Simulation summary

[optB86b-vdW] PtPd6 in C2/m, on the lattice of Rh6Pt: density of states within about 0.2 eV of the Fermi energy = 1.936 states/eV per atom